crystal & symmetry & system & method & remark & result \\
\hline
Nb3TiC2Ge2 & P3m1 & neutral Ti interstitial, 32-atom cell & LDA & - & mean density of states in a window of roughly ±0.4 eV centred on E$_F$ 0.454 states/eV per atom \\
MoNbTaP$_3$ & Amm2 & Hf-on-Nb substitution, substitution level 1/5 & PET-MAD-S 1.6 (machine-learned potential) & - & substitution energy -0.46 eV \\
Ga$_3$Pd$_2$Ca$_3$Ge (10-10) surface & P-62m & 18.8 Å thin film & HSE12 & - & calculated electronic band gap 0.00 eV \\
Zn$_2$Ca$_3$Sr$_4$ (0 1 0) surface & C2/m & 6.3 Å thin film & HSE06 & doubtful: it includes the strain energy of another functional's geometry & γ$_{surf}$ 0.46 J m-2 \\
CuCo$_3$ (1 1 0) surface & P4/mmm & 5.2 Å thin film & PBEsol & - & net magnetic moment μ 1.31 μB/atom \\
Zn$_2$Au$_2$LaBa & P-3m1 & - & HSE06 & - & heat of formation -0.61 eV/atom \\
VMg$_2$O$_4$ & Fd-3m & - & LDA+U & - & mean density of states in a window of roughly ±0.4 eV centred on E$_F$ 0.345 states/eV per atom; spin polarization near the Fermi level 100 %; largest local spin magnetic moment μ$_{spin}$ 1.127 μB \\
NdNi2Ge2 & No. 139 & (100) surface, 8.1 Å slab & PBEsol & - & vacuum work function 3.97 eV \\
ZnNi$_4$Ca$_2$P$_3$ & P-4m2 & - & rev-vdW-DF2 & - & mean density of states in a window of roughly ±0.4 eV centred on E$_F$ 0.534 states/eV per atom \\
NiTaSi (10-11) surface & R-3m & 9.9 Å thin film & MS-PBEl & - & vacuum work function 4.61 eV \\
2Ha-tantalum diselenide & - & Sn-on-Se substitution, substitution level 1/16 & HSE06+D3(BJ) & doubtful: the cells may differ in a second way, such as a distortion that only some of them made, so their differences needn't come from the stated change & mean density of states in a window of roughly ±0.4 eV centred on E$_F$ 0.376 states/eV per atom \\
Ca2Pt2In & C2/c & (010) surface, 11.3 Å film & r2SCAN+SOC & doubtful: it includes the strain energy of another functional's geometry & γ$_{surf}$ 0.97 J m-2 \\
AgPtY (0 1 0) surface & Cmcm & 9.5 Å thin film & BEEF-vdW & - & vacuum work function 2.92 eV \\
Zn$_5$Zr$_4$Ca (1 1 0) surface & P4/mmm & 4.7 Å thin film & r2SCAN+SOC & - & calculated electronic band gap 0.00 eV \\
PtSnS$_3$Te & P3m1 & N-on-S substitution (site 2 of 3), substitution level 1/12 & mBEEF & - & mean density of states in a window of roughly ±0.4 eV centred on E$_F$ 0.323 states/eV per atom \\
Sn$_3$Cu$_2$ (0001) surface & R-3c & 7.9 Å thin film & r2SCAN & - & γ$_{surf}$ 0.98 J m-2 \\
MnGeO$_3$ (manganese metagermanate) & C2/c & (0 0 1) face, 5.2 Å thin film & LDA & not the ground state & calculated electronic band gap 0.86 eV \\
Rb$_2$SeBr$_4$ & I4/mmm & Te-on-Br substitution, substitution level 1/16 & LDA & - & net spin magnetic moment per cell 1 μB; largest local spin magnetic moment μ$_{spin}$ 0.574 μB \\
Mo2RuCu & P4mm & - & r2SCAN & - & cell parameter a 3.181 Å; c lattice constant 5.611 Å; crystal density 10.43 g cm⁻³; average nearest-neighbour interatomic distance 2.626 Å; minimum distance between any two atoms 2.606 Å \\
InPd$_2$Ti (10-10) surface & P6$_3$/mmc & 7.6 Å thin film & PBEsol & - & mean density of states in a window of roughly ±0.2 eV centred on E$_F$ 0.719 states/eV per atom \\
IrTaSr & P4/nmm & neutral Ir-site vacancy, 24 atoms per supercell, pure elements as reference & PET-OMat-S (machine-learned potential) & - & energy of formation 4.08 eV \\
Ir$_2$ErSi$_2$ (1 0 0) surface & I4/mmm & 4.0 Å thin film & HSE06 & doubtful: it includes the strain energy of another functional's geometry & γ$_{surf}$ 2.27 J m-2 \\
SnIn$_5$ (10-10) surface & R32 & 9.9 Å thin film & LDA & doubtful & mean density of states in a window of roughly ±0.2 eV centred on E$_F$ 0.404 states/eV per atom \\
Sn$_2$Cu$_2$AgNi$_3$ & Pm & - & r2SCAN & - & volume per atom 14.0 A^3/atom \\